Simulation summary

| crystal | symmetry | method | remark | formation energy from the elements [eV/atom] | measured |
|---|---|---|---|---|---|
| AgAlO2 | I-42d | r²SCAN | - | -2.15 | - |
| Zn2BeMgO4 | I-42m | rMS-RPBEl | - | -1.87 | - |
| Ag3Co2Sc3 | P-62m | r²SCAN | - | -0.16 | - |
| IrFe7 | I4/mmm | SevenNet-0 (machine-learned potential) | - | -0.08 | - |
| CoNaC4O4 | I-4m2 | BEEF-vdW | doubtful: it includes the strain energy of another functional's geometry | -0.84 | - |
| SbAl3N2P2 | P3m1 | MACE-MPA-0 (machine-learned potential) | - | -0.47 | - |
| YCu2Al3 | P6/mmm | GGA-PBEsol | - | -0.45 | - |
| MnAg8Cu2 | C2/m | HSE | doubtful: it includes the strain energy of another functional's geometry | 0.03 | - |
| Sr2NiPd | P63/mmc | r²SCAN+rVV10 | - | -0.25 | - |
| Hg5FeZr6 | Immm | HSE | doubtful: it includes the strain energy of another functional's geometry | -0.08 | - |
| HfNbSTe3 | P3m1 | PET-OMat-S (machine-learned potential) | doubtful: it includes the strain energy of another functional's geometry | -0.71 | - |
| Ni4FeY | F-43m | r²SCAN | - | -0.17 | - |
| Nb3HfBe8 | Fmmm | PET-MAD-S 1.6 (machine-learned potential) | - | -0.22 | - |
| Rh3PO7 | R3m | GGA-PBEsol | doubtful | -0.96 | - |
| Re3Si | Fm-3m | r²SCAN | - | 0.12 | Re3Si (phase not stated): formation enthalpy = -12.6 kcal/mol, or -0.137 eV/atom (298 K) |
| ZrNiO3 | R-3 | r²SCAN | - | -2.58 | - |
| NbLiTe2 | P63/mmc | WC | - | -0.68 | - |
| PbCo7 | I4/mmm | GGA-PBEsol | - | 0.25 | - |
| SbSeBr (antimony selenobromide) | P3m1 | rev-vdW-DF2 | - | -0.55 | - |
| ScLa5Sb6 | C2/m | PET-MAD-S 1.6 (machine-learned potential) | - | -1.41 | - |
| Co2Fe7 | P-3m1 | LDA | - | 0.01 | - |
| FeLuSi | Pnma | MS2 | doubtful: it includes the strain energy of another functional's geometry | -0.46 | - |
| Ga2CuTi | Cmcm | LDA | doubtful: it includes the strain energy of another functional's geometry | -0.31 | - |
| BeCd4Se5 | I-4 | GGA-PBEsol | - | -0.60 | - |